Simulation summary

Compound & Space group & Theory & E$_{f}$ [eV/atom] & experiment \\
\hline
Rh$_{7}$Ru$_{5}$ & P3m1 & r2SCAN meta-GGA & 0.00 & - \\
MgZr2N3 & Immm & r2SCAN meta-GGA & -1.73 & - \\
Cr5Si & Cmmm & r2SCAN meta-GGA & -0.06 & - \\
Nb$_{3}$ScO$_{6}$ & P6$_{3}$22 & r2SCAN meta-GGA & -2.95 & - \\
LiB20N20 & P2/m & r²SCAN+D4 & -1.34 & - \\
Hf$_{2}$Te & P4/nmm & rev-vdW-DF2 & -0.49 & - \\
NaCuTe & P63/mmc & r²SCAN+rVV10 & -0.57 & - \\
RbSc21Se30 & C2/m & r2SCAN meta-GGA & -1.94 & - \\
Al$_{4}$Ir$_{2}$Mn & Immm & r2SCAN meta-GGA & -0.71 & - \\
Pt$_{6}$NiCoMn$_{8}$ & P4$_{2}$/mcm & r2SCAN meta-GGA & -0.58 & - \\
ordered Ga$_{1.5}$Al$_{0.5}$O$_{3}$ & R3 & r2SCAN meta-GGA & -2.37 & - \\
TiO2 & Fd-3m & r2SCAN meta-GGA & -3.13 & TiO2 (phase not stated): formation enthalpy = -944 kJ/mol (298 K) \\